DFT results

lithium niobite (LiNbO₂) (uniaxial ε_[112̄0] = -3.6%, ε_⊥ = 0) was studied in HSE06, where its calculated bandgap equals 2.32 eV.